We ran HSE06 on r²SCAN+rVV10 geometries on a parallel bilayer of CdI2-type CaCl2 on InSe in AbbA CaB stacking (bottom-up stacking notation, uppercase anions, strained into a commensurate 1×1 cell) (remark: not checked against measurements) and found that its valence band edge Ev relative to the upper vacuum level (at fractional position 0.22 along the line from Γ to K) is -6.413 eV, its proportion of the valence-band-edge state localised in layer 1 from the bottom is 98 %, its proportion of the valence-band-edge state localised in layer 2 from the bottom is 2 %, its zone-center conduction-band minimum (CBM) measured from the upper-surface vacuum level is -4.083 eV, its CBM weight on layer 1 from the bottom is 98 % and its CBM weight on layer 2 from the bottom is 2 %. When a 0°-aligned MoS2/MoS2 bilayer (bottom layer AbA, top layer BcB) (P = 8 GPa along the layer normal, ABC notation starting at the bottom, uppercase for anion sites) is calculated with HSE06 on r²SCAN+rVV10 geometries (remark: not checked against measurements), the vacuum-aligned VBM at Γ (upper-side vacuum) is -5.508 eV, the proportion of the valence-band-edge state localised in layer 1 from the bottom is 46 %, the proportion of the valence-band-edge state localised in layer 2 from the bottom is 55 %, the EC(K) − E_vac,top is -4.442 eV, the CBM weight on layer 1 from the bottom is 100 % and the CBM weight on layer 2 from the bottom is 0.00 %. When a 5-layer stack of WSe2 in AbA BcB AbA BcB CbC stacking (bottom-up stacking notation, uppercase anions) is calculated with LDA (remark: not checked against measurements), the valence band edge Ev relative to the vacuum above the top surface is -5.091 eV and the conduction band minimum relative to the top vacuum level is -4.117 eV. We ran LDA on antiparallel bilayer ZrSe2 with AbC AcB stacking (biaxially strained by -2%, stacking written from the bottom layer up, anion sites capitalized) (remark: not checked against measurements; rough, as the gap is nearly or fully closed) and found that its valence band edge Ev relative to the vacuum above the top surface is -5.401 eV and its conduction band minimum relative to the top vacuum level is -5.495 eV. We ran LDA on a 3-layer stack of WS2 in AbA BcB CbC stacking (sites lettered from the bottom, anions in capitals) (remark: not checked against measurements) and found that its valence band edge Ev relative to the vacuum above the top surface is -5.376 eV and its conduction band minimum relative to the top vacuum level is -4.281 eV. We ran LDA on a MoS2(bottom)/MoS2(middle)/WS2(top) trilayer in AbA CaC AcA registry (bottom-up stacking notation, uppercase anions, strained into a commensurate 1×1 cell) (remark: not checked against measurements) and found that its valence band edge Ev relative to the vacuum above the top surface is -5.420 eV and its conduction band minimum relative to the top vacuum level is -4.438 eV. We ran optB86b-vdW on a 4-layer stack of H-MoTe2 in AbA CaC AbA BcB stacking (sites lettered from the bottom, anions in capitals) (remark: not checked against measurements) and found that its valence band edge Ev relative to the vacuum above the top surface is -5.028 eV and its conduction band minimum relative to the top vacuum level is -4.170 eV. We ran r²SCAN+rVV10 on a 5-layer stack of InSe in AbbA BccB AbbA BccB AbbA stacking (bottom-up stacking notation, uppercase anions) (remark: not checked against measurements) and found that its valence band edge Ev relative to the upper vacuum level (at fractional position 0.07 along the line from Γ to K) is -5.674 eV, its proportion of the valence-band-edge state localised in layer 1 from the bottom is 10 %, its proportion of the valence-band-edge state localised in layer 2 from the bottom is 24 %, its proportion of the valence-band-edge state localised in layer 3 from the bottom is 32 %, its proportion of the valence-band-edge state localised in layer 4 from the bottom is 24 % and its proportion of the valence-band-edge state localised in layer 5 from the bottom is 10 %. We ran HSE06 on r²SCAN+rVV10 geometries on a MoSe2 monolayer on a polar CuBiP2Se6 monolayer (2×2 top layer, 1×1 polar bottom layer strained to fit, its intrinsic dipole pointing to MoSe2 above its Cu side) (remark: not checked against measurements) and found that its valence band maximum relative to the vacuum above (at K in the supercell's folded zone) is -5.732 eV, its proportion of the valence-band-edge state localised in layer 1 from the bottom is 0.00 %, its proportion of the valence-band-edge state localised in layer 2 from the bottom is 100 %, its CBM at Γ of the folded supercell Brillouin zone, referenced to the top vacuum level is -3.807 eV, its CBM weight on layer 1 from the bottom is 97 % and its CBM weight on layer 2 from the bottom is 3 %. When a WSe2/MoSe2/WSe2 trilayer with AbA CaC AcA stacking (bottom to top) (bottom-up stacking notation, uppercase anions, strained into a commensurate 1×1 cell) is calculated with rev-vdW-DF2 with spin-orbit coupling (remark: not checked against measurements), the VBM at K relative to the vacuum level above is -5.031 eV, the proportion of the valence-band-edge state localised in layer 1 from the bottom is 99 %, the proportion of the valence-band-edge state localised in layer 2 from the bottom is 1 %, the proportion of the valence-band-edge state localised in layer 3 from the bottom is 0.00 %, the conduction band minimum at 0.56 of the way along Γ–K relative to the top vacuum level is -4.127 eV and the CBM weight on layer 1 from the bottom is 12 %. We ran HSE06 on r²SCAN+rVV10 geometries on a parallel bilayer of GaSe-type AlTe on InSe in AbbA CaaC stacking (bottom-up stacking notation, uppercase anions, strained into a commensurate 1×1 cell) (remark: not checked against measurements) and found that its valence band edge Ev relative to the upper vacuum level (at fractional position 0.19 along the line from Γ to K) is -5.677 eV, its proportion of the valence-band-edge state localised in layer 1 from the bottom is 23 %, its proportion of the valence-band-edge state localised in layer 2 from the bottom is 77 %, its zone-center conduction-band minimum (CBM) measured from the upper-surface vacuum level is -4.019 eV, its CBM weight on layer 1 from the bottom is 93 % and its CBM weight on layer 2 from the bottom is 7 %. When a 3-layer stack of WSi2N4 in AbBcBbA BcCaCcB CaAbAaC stacking (bottom-up stacking notation, uppercase anions) is calculated with optB86b-vdW (remark: not checked against measurements), the valence band edge Ev relative to the vacuum above the top surface is -5.023 eV and the conduction band minimum relative to the top vacuum level is -3.233 eV.